Computed values

hybrid DFT (HSE06) gives a Hf atom (bonded to 6 O at 1.98 to 2.20 Å; 3.7 Å from the defect's centre; 3.5 Å into the amorphous HfO2 from the interface) at interstitial H (charge +1; 4.0 Å into the amorphous HfO2 from the interface) in a stack of all-amorphous HfO2-on-SiO2 stack (remark: one small model of the interface; includes a wider rearrangement of the stack) an IAO atomic charge of hafnium in the electronic ground state of 1.54 e.